Computed values

r²SCAN+rVV10 gives P2Se6Sn2 in P21/c a magnetization M of 0.0 μB/atom.

r²SCAN+rVV10 predicts that CdHg2S2Se in Imm2 has a magnetization M of 0.0 μB/atom.

r2SCAN predicts that RuTa4 in I4/m has a magnetization M of 0.0 μB/atom.

HSE06 gives orthorhombic GaNdO3 (remark: 4f moments left out) a magnetization M of 0.0 μB/atom.